PbSiP₂ [P3m1], -3% biaxial strain in the (0001) plane / rev-vdW-DF2 / lattice constant a 3.637 Å / lattice constant c 8.669 Å / density 4.971 g/cm³ / mean distance to the nearest neighbour 2.345 Å / shortest distance from Pb to its first shell of neighbours 2.629 Å / longest distance from Pb to its first shell of neighbours 2.629 Å
C2As2F12N2Te4 [P21/c], at 1 GPa / HSE06+D3 / lattice constant a 6.556 Å / lattice constant b 10.29 Å / lattice constant c 12.85 Å / density 3.945 g/cm³ / mean distance to the nearest neighbour 1.798 Å / shortest distance from N to its first shell of neighbours 1.153 Å